Task: estimate the rev-vdW-DF2 on r2SCAN+rVV10 geometries result for one Kr atom in hydrogenated amorphous silicon carbonitride (SiCN:H) with 21% H (modelled as Si46N32C26H28) (at one cell's bottleneck, in a ring of 6 Si, 3 C and 3 N atoms, centred 1.18 Å from the nearest atom of the undisturbed glass, closest contact Kr to H 2.02 Å) (remark: not checked against measurements; the glass is a bond-switching model).
Answer: activation energy for permeation, from the gas phase to the top of the easiest path through the glass 5.77 eV and Ea for diffusion (highest transition state on the easiest route through the glass vs. the most stable site) 6.05 eV

Task: estimate the r2SCAN+rVV10 result for a free-standing (011) film of 8 cation layers cut from monoclinic (P21/c) ZrO2 (with 1 NH3 taken up on each face per 38 Å² cell) (remark: not checked against measurements).
Answer: cation-plane spacing d(1–2), numbered from the outermost plane, mean of top and bottom 1.425 Å, cation-plane spacing d(2–3), numbered from the outermost plane, mean of top and bottom 2.206 Å, cation-plane spacing d(3–4), numbered from the outermost plane, mean of top and bottom 1.533 Å and cation-plane spacing d(4–5), numbered from the outermost plane, mean of top and bottom 2.163 Å

Task: estimate the RPBE result for the Ru_Cu defect in copper (Cu) (remark: the same calculation in PBEsol missed its lab check).
Answer: relaxation volume ΔV_rel 2.4 Å³, dE_f/dε for biaxial strain in the (111) plane, tension positive -25 meV/% and dE_f/dε (uniaxial stress ∥ [100], tensile ε > 0) -4 meV/%

Q: What does ωB97M-V//ωB97X-D3(BJ) give for gaseous TiOBr⁻ (anion of: bromooxotitanium)?
A: The ground-state multiplicity is 3.

Task: estimate the transition-state theory on PBEsol result for a single Rh adatom at an A-type step on Rh(111) with 50% Si in the edge row, at every other site (remark: the same calculation in r2SCAN+rVV10 missed its lab check on barriers; the adatom is metastable, as it's lower once it enters or rearranges the surface; the added element's arrangement is assumed; the prefactor is assumed, and may be tenfold off).
Answer: frequency per pathway of exchange descent at the step edge at 25 °C 6e+10 s⁻¹

Task: estimate the transition-state theory with Eckart tunneling on r2SCAN-D4//ωB97X-D3(BJ) result for the gas-phase reaction HCl + cyclo[CH2SiH2CH2SiH2] → CH3SiH2CH2SiH2Cl (second reactant: a molecular model of a carbosilane ring of two Si; surface modeled: a low-k organosilicate) (remark: not checked against measurements).
Answer: log10 k_HPL at 100 °C (k in cm³/molecule/s) -26.3, log10 k_HPL at 200 °C (k in cm³/molecule/s) -23.4, log10 k_HPL at 300 °C (k in cm³/molecule/s) -21.5 and log10 k_HPL at 400 °C (k in cm³/molecule/s) -20.1

Q: What does B2GP-PLYP-D3(BJ)//ωB97X-D3(BJ) give for dissociative electron capture by gaseous TaOBr to give TaO + Br⁻ (remark: not checked against measurements; a ground state's spin is unsure)?
A: The thermodynamic threshold energy at 0 K is 0.48 eV.

Task: estimate the rev-vdW-DF2 result for a single iodine solute atom on a substitutional site 4.4 Å below the (111) surface of iridium.
Answer: perpendicular height of iodine measured from the outermost atoms of the clean surface -4.34 Å, distance of I from the ideal lattice position 0.05 Å, shortest I–Ir distance 2.77 Å, AIM atomic charge q_I 0.57 e and maximum host-atom displacement 0.15 Å

Task: estimate the r²SCAN result for the Al_i defect in α-trisilicon tetranitride in P31c (remark: the spin is unsure; a lower state may be missing; the guest may have taken a host atom's site).
Answer: number of unpaired electrons in the +1 charge state 0.0, number of unpaired electrons in the 0 charge state 1, number of unpaired electrons in the -1 charge state 0.0 and Al local moment for q = 0 (PAW sphere) 0.00 μB

Q: What does r2SCAN+rVV10 give for Mo(CO)6 adsorbed on a full inhibitor layer of 1,2,4-triazole (bound by triazole → C2H3N3*; 2.6 per nm²) on clean (110) facet of Mo (1.54 nm² of surface per supercell) (remark: not checked against measurements)?
A: The ΔE_ads for the molecularly adsorbed state (negative = stable) is -0.63 eV.

Q: What does ωB97M-V//ωB97X-D3(BJ) give for the gas-phase dissociation Ru(CO)3(CNMe)⁻ → Ru(CO)3⁻ + CNMe (CNMe: methyl isocyanide) (remark: not checked against measurements)?
A: The energy change on dissociation at 0 K is 1.39 eV.

Q: What does LAK ΔSCF on r2SCAN geometries give for an O atom (bonded to 3 Hf at 2.04 to 2.14 Å; 4.7 Å into the monoclinic HfO2(001) from the electrode's outer plane) in a stack of metal-insulator-metal stack (monoclinic HfO2(001), TaC(001) electrodes) (remark: atoms' shifts narrowly missed their lab check; one small model of the interface; the oxide's binding energies are probably too high)?
A: The O 1s core-level binding energy referenced to EF and calibrated against one experimental peak is 531.53 eV.

Task: estimate the r2SCAN-D4//ωB97X-D3(BJ) result for the gas-phase ion-pair formation e⁻ + Ru(Me-amd) → Ru⁺ + Me-amd⁻ + e⁻ (Me-amd: N,N'-dimethylacetamidinato) (remark: not checked against measurements; a ground state's spin is unsure; an atom's spin-orbit lowering may be too small).
Answer: thermodynamic threshold energy at 0 K 8.65 eV

Task: estimate the PBEsol + harmonic transition-state theory on rescaled RPBE geometries and vibrations result for O hopping between interstitial positions in cobalt metal (Co) in P63/mmc (ferromagnetic, in the fastest direction, nearly isotropic) (remark: the same calculation in RPBE missed its lab check on diffusivities).
Answer: log10 of the diffusion coefficient in m²/s at 100 °C -20.1, log10 of the diffusion coefficient in m²/s at 400 °C -14.0, log10 of the diffusion coefficient in m²/s at 800 °C -11.1, Arrhenius activation energy Ea of diffusion at 400 °C 1.02 eV and base-10 logarithm of the Arrhenius prefactor for diffusion in m²/s at 400 °C -6.3

Task: estimate the scalar-relativistic LDA result for an isolated system of one neutral lutetium atom and one neutral tungsten atom (lowest electronic state found, relative to the separated-atom limit) (remark: not checked against measurements).
Answer: pair interaction energy at an interatomic distance of 0.9 Å 428.3 eV and pair interaction energy at an interatomic distance of 1 Å 251.1 eV

Task: estimate the a collision-limit estimate on ωB97M(2)//PBE0-D3(BJ) result for the gas-phase reaction Zr(NiPr2)4 → Zr(NiPr2)3 + NiPr2 (remark: not checked against measurements; the functionals disagree widely).
Answer: log10(k∞,max/s⁻¹) at 200 °C -15.6, log10(k∞,max/s⁻¹) at 300 °C -9.1 and log10(k∞,max/s⁻¹) at 400 °C -4.6

Q: What does HSE06 ΔSCF on r2SCAN+rVV10 geometries give for an N atom (in C9H17HfN2; bonded to 2 C and Hf) of the adsorbed product of the step HfCp(NMe2)3 → Hf(C5H5)(NMe2)2* + NMe2* on bare Si(100), with buckled dimers (p(2×2)) (coverage 0.85 per nm²) (remark: its lab check passed, but had no case like this; the product may have lower forms)?
A: The N 1s core ionization energy (relative to the vacuum level of the surface with no adsorbate, calibrated using one experimental peak) is 403.51 eV.

Task: estimate the PBE0-D3(BJ) result for gaseous CI2.
Answer: dipole moment 1.16 D, HOMO level -6.89 eV, computed E_LUMO − E_HOMO 3.42 eV, zero point energy 7.5 kJ/mol, standard molar entropy S°_m(298 K) 304 J/(mol K) and harmonic wavenumber of the strongest infrared band 642 cm-1

Q: What does HSE06 give for the Ta_i defect in IGZO (ZnInGaO4) in R3m (remark: this charge state isn't settled)?
A: The nearest-neighbor Ta-O distance (charge state +3) is 1.91 Å.

Task: estimate the harmonic transition-state theory on r2SCAN+rVV10//rev-vdW-DF2 result for the H-transfer step from adsorbed CH3CCH to the Ni(111) surface, CH3CCH* → CH3CC* + H* (remark: the same calculation in rev-vdW-DF2 missed its lab check on barriers).
Answer: base-10 logarithm of the forward reaction rate constant in s⁻¹ at 200 °C 3.6, base-10 logarithm of the forward reaction rate constant in s⁻¹ at 300 °C 5.4, base-10 logarithm of the forward reaction rate constant in s⁻¹ at 400 °C 6.7, base-10 logarithm of the per-site reverse rate constant in s⁻¹ at 300 °C and unit coverages 6.7 and log10 of the reaction probability per incident gas molecule at 300 °C 0.0

Task: estimate the rev-vdW-DF2 on r2SCAN+rVV10 geometries result for one N2 molecule in organosilicate glass (SiCOH) with one methyl group to each Si (modelled as Si22C22O33H66) (at one cell's lowest site, centred 1.13 Å from the nearest atom of the undisturbed glass, closest contact N to H 2.70 Å) (remark: not checked against measurements; the glass is a bond-switching model).
Answer: energy of solution from the gas phase (negative if energetically favourable) -0.14 eV

Q: What does r2SCAN+rVV10 give for atomic N adsorbed on hydroxylated monoclinic HfO2(-111), with 2.3 terminal OH and 2.3 bridging OH per nm² (adsorbate density 0.76 nm^-2) (remark: a bond of the surface opens)?
A: The adsorbate charge state from Bader charge analysis (net charge, electron gain negative) is -0.58 e, the adsorption-induced vacuum level shift is 0.16 eV and the adsorbate spin magnetic moment from Hirshfeld partitioning (absolute value) is 0.54 μB.

Q: What does ωB97M-V/SMD//B3LYP-D4 with no outer waters and a literature proton hydration energy give for the acid-base equilibrium [MoOF(OH)3]⁻ + H2O ⇌ H⁺ + [MoOF(OH)4]²⁻ in water (remark: this method missed its lab check; the method's mean absolute error on like measurements is 4.1 log units)?
A: The pKa (25 °C) is 17.2 and the standard reaction Gibbs energy at 25 °C is 97.9 kJ/mol.

Q: What does r²SCAN give for the B_Si substitutional defect at the (101) twin boundary in MnP-type NiSi (area per solute atom of 1.01 nm²) (remark: not checked against measurements; the fracture surfaces are metastable)?
A: The effect of solute on work of separation, per solute atom, Rice-Wang (positive = cohesion-enhancing, negative = embrittling), ground-state solute site on either fracture surface is -0.60 eV, the change in work of separation per unit area (solute at its most stable site on either fracture surface) is -0.10 J m⁻² and the free-surface segregation energy ΔE_seg^FS in NiSi, relative to the solute on a substitutional bulk site, for the most stable site on either fracture surface (negative = segregation favored) is -0.76 eV.